DFT results

According to HSE06, CeMo2O8Tl [P-3m1, #164] has a theoretical band gap of 2.98 eV.
At the r²SCAN+rVV10 level, C6H22B10Ge2 [P2/c, #13] shows a theoretical band gap of 5.11 eV.
According to r2SCAN, Na4Cd3MoO8 [R-3m] has a theoretical band gap of 2.02 eV.
At the HSE06 level, BiGaO3 [R-3, #148] shows a theoretical band gap of 4.16 eV.
According to HSE06, K2Np3TiO12 [R-3m] has a theoretical band gap of 3.37 eV.
According to r²SCAN+rVV10, ordered Rb0.5K0.5PbBi [Imm2, #44] has a theoretical band gap of 0.00 eV.
According to r²SCAN+rVV10, C2H8Br2N4S2Se [P2_1/c, #14] has a theoretical band gap of 3.00 eV.
At the HSE06 level, C4H26B14N4O26 [P-1, #2] shows a theoretical band gap of 7.62 eV.
According to r2SCAN, RhScZn11 [C2/m, #12] has a theoretical band gap of 0.00 eV.
At the HSE06 level, Tl(NO3)3·3H2O [R-3] shows a theoretical band gap of 4.16 eV.
According to HSE06, stannite-type CoCu2GeSe4 has a theoretical band gap of 1.23 eV.
At the HSE06 level, ordered Ta0.5Nb0.5O2 [C2/m, #12] shows a theoretical band gap of 0.84 eV.
At the r2SCAN level, Ag3Cs4F10 [I4/mmm, #139] shows a theoretical band gap of 0.00 eV.
According to HSE06, Cl2CsF [P4/mmm, #123] has a theoretical band gap of 4.10 eV.
According to HSE06, Ag3AuF12 [P-1] has a theoretical band gap of 0.95 eV.
According to HSE06, ordered TlIn0.5Ga0.5Se2 [I-4, #82] has a theoretical band gap of 2.32 eV.
At the HSE06 level, KTlSr2Br6 [R3] shows a theoretical band gap of 5.04 eV.
According to HSE06, MgNb4Se8 [C2/m, #12] has a theoretical band gap of 0.28 eV.
According to HSE06, Co3CuO16P4 [Pm, #6] has a theoretical band gap of 1.68 eV.
According to HSE06, K3Nd(PO4)2 [P21/m] (remark: 4f levels left out) has a theoretical band gap of 6.71 eV.
At the r2SCAN level, BrCu3Se2 [Cc, #9] shows a theoretical band gap of 0.00 eV.
At the HSE06 level, Cu2MgO12Si4 [P-1, #2] shows a theoretical band gap of 2.62 eV.
According to GW (G₀W₀@r²SCAN), NdOBr (neodymium oxide bromide) [P4/nmm, #129] (remark: 4f levels left out) has a theoretical band gap of 6.74 eV.
At the HSE06 level, CoPS (cobalt phosphosulphide) [Pmn2_1, #31] shows a theoretical band gap of 1.17 eV. When CoPS (pyrite-type derivative, tetragonal) is measured, the band gap is 0.4 eV (298 K).